Calculated properties

We ran ωB97M-V/C-PCM//B3LYP-D4 on Ta-O cleavage by aqueous acetic acid in a TaO(OH)2-OTaO(OH)2 cluster representing Ta2O5 (3 extra explicit H2O, [etchant] = 1 M, incoming ligand coordinates to the metal first) (remark: this method missed its lab check; the metal has fewer neighbors than in many solids, so may react far more easily than its film; the metal may hold too few waters; ωB97M-V's barriers on metals are below measured ones; forms with a further bridge, which can be much lower, were left out) and found that its Gibbs energy barrier at 25 °C (largest rise from the reactants or any minimum reached first) is 90.0 kJ/mol and its log10 of the Eyring rate per bond in s⁻¹ (25 °C, 1 mol/L of etchant) is -3.0.
When the reaction Ru(PhEt)(chd)* → Ru(cyclo[C(CHCH3)CHCHCHCHCH])(chd)* + H* on Ru(0001) (PhEt: ethylbenzene, chd: 1,3-cyclohexadiene) is calculated with harmonic transition-state theory on RPBE//rev-vdW-DF2, the log10 of the backward rate constant in s⁻¹ (300 °C, per site at unit coverages) is -2.4 and the log10 of the reaction probability per collision from the gas (300 °C) is -11.1.